Task: estimate the r²SCAN-D4/SMD//B3LYP-D4 result for the aqueous reaction of H3PO4 with Si(NHSiH3)2(NH2)–NH2 (a molecular model of silicon nitride) to cleave the Si–N linkage (explicit solvation by 3 further H2O, 1 mol dm⁻³ etchant, by an associative mechanism) (remark: this method missed its lab check).
Answer: free energy of the pre-reaction complex with respect to the isolated reactants at 25 °C -10.8 kJ/mol, activation free energy ΔG‡ from the isolated reactants to TS1 at 25 °C (H transfer with formation of the Si-O bond) 10.9 kJ/mol, relative Gibbs energy of the intermediate adduct (25 °C, separated reactants taken as zero) -55.3 kJ/mol, ΔG_TS2 relative to the free reactants (Si-N breaking, T = 25 °C) -37.9 kJ/mol and Gibbs free energy change from the separated reactants to the product complex at 25 °C -118.9 kJ/mol

Q: What does PBE0-D3(BJ)/SMD//B3LYP-D4 give for silicon nitride Si-N hydrolysis (aqueous, H2PO4⁻-assisted, cluster model Si(OH)3-N(SiH3)2) (explicit solvation by 3 further H2O, 1 mol dm⁻³ etchant, by an associative mechanism) (remark: this method missed its lab check)?
A: The free energy of the pre-reaction complex with respect to the isolated reactants at 25 °C is -0.7 kJ/mol, the activation free energy from the separated reactants to the first transition state (Si–O bond formation) at 25 °C is 81.7 kJ/mol, the relative Gibbs energy of the intermediate adduct (25 °C, separated reactants taken as zero) is 67.3 kJ/mol and the Gibbs free energy change from the separated reactants to the product complex at 25 °C is -27.5 kJ/mol.

Task: estimate the PBE0-D3(BJ)/SMD//B3LYP-D4 result for the aqueous oxidation of the Si-Si bond of SiHF2-SiH3 (a cluster model of silicon) by H2O2 (3 further explicit waters, etchant at 1 mol/L, multistep oxidation) (remark: this method missed its lab check).
Answer: free energy of the pre-reaction complex with respect to the isolated reactants at 25 °C 27.9 kJ/mol, activation free energy ΔG‡ from the isolated reactants to TS1 at 25 °C (H transfer with formation of the Si-O bond) 32.4 kJ/mol, relative Gibbs energy of the intermediate adduct (25 °C, separated reactants taken as zero) 28.5 kJ/mol, free energy of the second transition state (Si–O bond forming, Si–Si and O–O bonds breaking, hydrogen transfer) with respect to the isolated reactants at 25 °C 47.9 kJ/mol and Gibbs free energy change from the separated reactants to the product complex at 25 °C -493.9 kJ/mol

Q: What does PBE0-D3(BJ)/SMD//B3LYP-D4 give for the aqueous cleavage of the Si-N bond of Si(NH2)(OH)2-NHSiH3 (a cluster model of silicon nitride) by acid hydrolysis with H3O⁺ (3 further explicit waters, etchant at 1 mol/L, associative path) (remark: this method missed its lab check)?
A: The free energy of the pre-reaction complex with respect to the isolated reactants at 25 °C is -16.9 kJ/mol, the activation free energy from the separated reactants to the first transition state (Si–O bond formation) at 25 °C is 8.8 kJ/mol, the free-energy difference at 25 °C (first intermediate, an adduct, minus separated reactants) is -6.0 kJ/mol, the relative free energy at 25 °C of the adduct formed as the second intermediate, with the sum of the isolated reactants set to zero is 4.8 kJ/mol, the ΔG‡ for H transfer via TS3 measured from the separated reactants at 25 °C is 0.2 kJ/mol and the Gibbs free energy change for forming the third intermediate (adduct) from the isolated reactants at 25 °C is -36.1 kJ/mol.

Q: What does ωB97M-V/SMD//B3LYP-D4 give for the hydrolytic scission of the Si–N linkage of Si(OSiH3)2(OH)-NHSiH3, a molecular model of silicon oxynitride, facilitated by H3PO4 in aqueous medium (explicit solvation by 3 further H2O, 1 mol dm⁻³ etchant, by an associative mechanism) (remark: this method missed its lab check)?
A: The free energy of the pre-reaction complex with respect to the isolated reactants at 25 °C is 40.7 kJ/mol, the activation free energy from the separated reactants to the first transition state (Si–O bond formation) at 25 °C is 58.1 kJ/mol, the free-energy difference at 25 °C (first intermediate, an adduct, minus separated reactants) is 38.3 kJ/mol, the relative free energy at 25 °C of the adduct formed as the second intermediate, with the sum of the isolated reactants set to zero is 35.4 kJ/mol and the Gibbs free energy change from the separated reactants to the product complex at 25 °C is -25.0 kJ/mol.

Task: estimate the ωB97M-V/SMD//B3LYP-D4 result for the aqueous cleavage of the Ga-O bond of Ga(OH)2(H2O)-OSn(OH)3 (a cluster model of an oxide of In, Ga, Zn or Sn, such as IGZO or ITO) by oxalic acid (with 3 extra explicit water molecules and 1 M etchant, route where the new group first attaches to the metal) (remark: this method missed its lab check; includes the metal's uptake of water; the metal may hold too few waters; forms with a further bridge, which can be much lower, were left out).
Answer: free energy of the pre-reaction complex with respect to the isolated reactants at 25 °C -67.5 kJ/mol, activation free energy from the separated reactants to the first transition state (Ga–O bond formation) at 25 °C -62.8 kJ/mol, Gibbs energy change at 25 °C from the separated reactants to the first intermediate (bond uncleaved, metal bearing a new group other than water) -82.7 kJ/mol, Gibbs free energy of TS2 (Ga–O bond formation) relative to the separated reactants at 25 °C -72.1 kJ/mol, ΔG(separated reactants → Int2) at 25 °C, with the bond still intact and a new ligand other than water on the metal -134.0 kJ/mol and Gibbs free energy of TS3 (Ga-O bond cleavage) relative to the separated reactants at 25 °C -72.8 kJ/mol

Q: What does LC-ωPBE-D3(BJ)/SMD//B3LYP-D4 give for HF-induced splitting of Si(OH)2F-OSi(OH)3 (SiO2 model cluster) at its Si–O bond under aqueous conditions (explicit solvation by 3 further H2O, 1 mol dm⁻³ etchant, by an associative mechanism) (remark: this method missed its lab check)?
A: The free energy of the pre-reaction complex with respect to the isolated reactants at 25 °C is 9.8 kJ/mol, the activation free energy from the separated reactants to the first transition state (Si–F bond formation) at 25 °C is 40.0 kJ/mol, the free-energy difference at 25 °C (first intermediate, an adduct, minus separated reactants) is 18.3 kJ/mol, the Gibbs free energy change from the isolated reactants to the second transition state (hydrogen transfer) at 25 °C is 38.2 kJ/mol, the relative free energy at 25 °C of the adduct formed as the second intermediate, with the sum of the isolated reactants set to zero is 35.8 kJ/mol and the Gibbs free energy of TS3 (Si-O bond cleavage) relative to the separated reactants at 25 °C is 44.8 kJ/mol.

Q: What does r²SCAN-D4/SMD//B3LYP-D4 give for the aqueous cleavage of the Si-N bond of Si(SiH3)(NH2)2-NHSiH3 (a cluster model of silicon-rich nitride) by water (3 further explicit waters, in pure water, associative path) (remark: this method missed its lab check)?
A: The free energy of the pre-reaction complex with respect to the isolated reactants at 25 °C is 9.5 kJ/mol, the activation free energy from the separated reactants to the first transition state (Si–O bond formation) at 25 °C is 62.1 kJ/mol, the free-energy difference at 25 °C (first intermediate, an adduct, minus separated reactants) is -14.7 kJ/mol, the Gibbs free energy change from the isolated reactants to the second transition state (hydrogen transfer) at 25 °C is 17.0 kJ/mol, the relative free energy at 25 °C of the adduct formed as the second intermediate, with the sum of the isolated reactants set to zero is 17.8 kJ/mol and the Gibbs free energy change for forming the third intermediate (adduct) from the isolated reactants at 25 °C is 2.7 kJ/mol.